Calculated properties

Q: What does PBEsol on HSE06 geometries give for the complex formed by C substituting for O and Ca substituting for Hf (CO–CaHf) in monoclinic hafnia (space group P2_1/c, no. 14) (charge -1, spin 1/2, on the O site with 3 Hf at a mean 2.08 Å, about C1 symmetry, nucleus: O with 3 Hf at 2.04 to 2.14 Å, 2.72 Å from the atom with the most spin) (remark: the sign means little, as η is near 1)?
A: The ¹⁷O nuclear quadrupole coupling e²Qq/h is -0.55 MHz.

Q: What does r2SCAN on HSE06 geometries give for the complex formed by Ti substituting for Hf and the Si vacancy (TiHf–VSi) in hafnon (hafnium silicate) (charge -3, spin 1/2, about Cs symmetry, nucleus: O with 1 Si at 1.62 Å and 2 Hf at 2.26 to 2.27 Å, 2.21 Å from the atom with the most spin)?
A: The ¹⁷O nuclear quadrupole coupling e²Qq/h is -3.89 MHz and the spin-up minus spin-down electron count in the atom's Voronoi cell is 0.091 electrons.

Task: estimate the PBEsol on HSE06 geometries result for the complex formed by Ga substituting for Hf and La substituting for Hf (GaHf–LaHf) in ordered Hf0.5Zr0.5O2 (space group Pc, no. 7) (polar orthorhombic phase, Hf and Zr in alternate (001) planes, charge -1, spin 1/2, about C1 symmetry, nucleus: O with 1 Ga at 1.93 Å, 1 O at 2.09 Å, 1 Zr at 2.13 Å and 1 La at 2.44 Å, 2.09 Å from the atom with the most spin) (remark: this charge is never the stable one; the sign means little, as η is near 1).
Answer: ¹⁷O nuclear quadrupole coupling e²Qq/h 5.72 MHz

Q: What does r2SCAN on HSE06 geometries give for Ge on Zr's site next to Nb on Zr's site in monoclinic ZrO2 (space group P21/c) (charge 0, spin 1/2, about C1 symmetry, nucleus: O with 1 Nb at 2.07 Å and 2 Zr at 2.11 to 2.20 Å, 2.6 Å from the atom with the most spin) (remark: this charge is never the stable one)?
A: The ¹⁷O nuclear quadrupole coupling e²Qq/h is -1.40 MHz and the spin-up minus spin-down electron count in the atom's Voronoi cell is 0.059 electrons.

Task: estimate the r2SCAN on HSE06 geometries result for Os substituting for Al (OsAl) in corundum (aluminum oxide) (charge +3, spin 1, about C1 symmetry, nucleus: O with 1 Os at 1.84 Å and 3 Al at 1.94 to 2.19 Å, 1.84 Å from the atom with the most spin).
Answer: ¹⁷O nuclear quadrupole coupling e²Qq/h 3.33 MHz and spin-up minus spin-down electron count in the atom's Voronoi cell 0.127 electrons